Computed values

Compound  Space group  Case  Method  Remark  Result
Sn5Si3  Pm  -  MACE-MPA-0 (machine-learned potential)  -  cell volume per atom 29 A^3/atom
CdZnSSe  P3m1  -  PBEsol  without LO-TO splitting  ω_max(Γ) 323 1/cm
Ge2As2Te5  P-3m1  [11-20] axis strained uniaxially by -2.25%  CAM-B3LYP  doubtful  calculated E_gap 2.3 eV
MgZnSSe  R3m  ε_biax = +1.5% in the (10-10) plane  HSEsol  -  calculated E_gap 2.4 eV
La4N2S2Se  C2/m  -  r2SCAN  -  hole effective mass (harmonic mean over directions) 1.052 m_e
WReS3Te  P3m1  +1.12% shear, axes [0001] and [1-100]  optB88-vdW  -  DOS within ~0.2 eV of EF 0.403 states/eV per atom; E_strain 0.084 meV atom⁻¹; shear stress σs 0.125 GPa
InAl5As4P2  P3m1  -  r2SCAN  -  lowest optical phonon frequency at Γ (imaginary shown as negative) 43.37 1/cm; average κL at 300 K 38.22 W/m·K; 300 K lattice thermal conductivity (LTC) transverse to the c axis 46.57 W/m·K; Tr(κL)/3 at 300 K with zero isotopic mass variance 38.26 W/m·K
YAg4Ga  F-43m  -  optB88-vdW  -  cell volume per atom 20 A^3/atom
AgMgCuSe2  P2/c  -  MS-B86bl  -  cell volume per atom 23 A^3/atom
LaAuSi2  R-3m  -  PET-OMAD-S (machine-learned potential)  doubtful: it relaxed to a cell whose proportions differ from the given one's by over 8%  bulk elastic modulus 78 GPa
Pb3SnSe4  R-3m  -3% biaxial strain in the (0001) plane, other dimensions held  HSE06  -  E_strain 20.04 meV atom⁻¹; average in-plane stress (σxx + σyy)/2 (tensile > 0) -3.869 GPa
Ag5Cu  Pmmm  -  EAM (force field)  -  cell volume per atom 16 A^3/atom
Ga5AsSb4  I-4m2  -  PET-OMAD-S (machine-learned potential)  -  formation energy -0.1 eV atom⁻¹
SbSeO  I4/mmm  -  HSE06  without LO-TO splitting  ω_max(Γ) 396 1/cm
MgZnSe2  P3m1  -2% uniaxial strain along [0001]  WC  -  calculated direct band gap 1.613 eV
Au3In4  Cmmm  -  TPSS  doubtful: it includes the strain energy of another functional's geometry  formation energy -0.1 eV atom⁻¹
Mg3ZnSn2O8  R-3m  -  r2SCAN  doubtful  hole effective mass (harmonic mean over directions) 1.914 m_e
RbSc2Cl7  Cmmm  ε_biax = -1.5% in the (001) plane  r2SCAN  -  length of lattice vector a 7.953 Å; lattice parameter b 12.93 Å; lattice parameter c 5.014 Å; calculated density 2.728 g/cm³; average nearest-neighbour interatomic distance 2.634 Å; minimum distance from Rb to its nearest neighbors 3.438 Å
Cd2SSe  I4_1/amd  ε_biax = +1.5% in the (001) plane  HISS  -  cell volume per atom 22 A^3/atom
Nb2Ru3Al  Cmmm  -  PBEsol  -  DOS within ~0.2 eV of EF 0.605 states/eV per atom; Hill shear modulus 96.68 GPa; aggregate Young's modulus Y (VRH) 256.7 GPa; directionally averaged bare plasma frequency 3.853 eV; ρ0λ averaged over transport directions 13.98 10⁻¹⁶ Ω m²; polycrystalline Poisson's ratio ν (Hill average) 0.327
K4SeSO6  P3m1  -  HISS  -  calculated direct band gap 6.507 eV
SrPtAuIn  R3m  -  r2SCAN  -  cell volume per atom 25 A^3/atom
Sr2GaGe  Amm2  cell parameters taken from Ca2GaGe  r2SCAN  doubtful  electron-phonon coupling strength λ 0.298; electron mean free path (EMFP) at 300 K 4.301 nm
SnWMoSe6  Cm  -  HSE06  -  calculated E_gap 0.5 eV
HfCo2Si2  I4/mmm  -  r2SCAN  -  DOS within ~0.2 eV of EF 0.424 states/eV per atom; directionally averaged bare plasma frequency 4.531 eV; intraband plasma energy for polarisation parallel to the basal plane 3.789 eV; intraband plasma frequency ωp (E ∥ c) 5.734 eV; ρ0λ averaged over transport directions 12.69 10⁻¹⁶ Ω m²; ρ0λ within the basal plane 16.81 10⁻¹⁶ Ω m²
ScHBrI  P6_3mc  -  rVV10  -  cell volume per atom 22 A^3/atom
Ca2LaTaO6  R-3  -  SevenNet-0 (machine-learned potential)  without LO-TO splitting  ω_max(Γ) 719 1/cm
Hg4Mg2SeTe5  Cm  -  HISS  -  hole effective mass (harmonic mean over directions) 0.179 m_e
LaIr2SiAs  I4mm  -  r2SCAN  -  formation energy -1.0 eV atom⁻¹
ScTe  P-6m2  -  r2SCAN  -  ρ0λ within the basal plane 11.86 10⁻¹⁶ Ω m²; ρ0λ along c 13.68 10⁻¹⁶ Ω m²; relative energy E_rel vs. the NiAs-type polymorph 106.7 meV atom⁻¹
orthorhombic yttrium indium oxide  -  +1.5% shear, axes [001] and [010]  PBEsol  -  lowest optical phonon frequency at Γ (imaginary shown as negative) 31.37 1/cm; mean electronic dielectric constant ε∞ 4.664; polarization-averaged long-wavelength refractive index 2.160
MgInBr2Cl  P4/mmm  [110] axis strained uniaxially by +3%  revM11  -  calculated direct band gap 8.290 eV